{"compound": "Ca2IP", "space_group": "R3m", "method": "r²SCAN", "m_e* [m_0]": 0.67}
{"compound": "BaO3SSr5Te2", "space_group": "Cm", "method": "r²SCAN", "remark": "doubtful", "m_e* [m_0]": 0.78}
{"compound": "Mg2O6ScTa", "space_group": "R3", "method": "r2SCAN+rVV10", "m_e* [m_0]": 1.77}
{"compound": "RbRhS2", "space_group": "R-3m", "method": "r²SCAN", "m_e* [m_0]": 0.40}